Calculated properties

Formula  Space group  Method  Remark  Energy of mixing from NaI and NaH in the Fm-3m structure [meV/atom]
Na2HI  P4/mmm, No. 123  PET-OMAD-S (machine-learned potential)  doubtful: the cell and its end members may not have kept one structure  177.5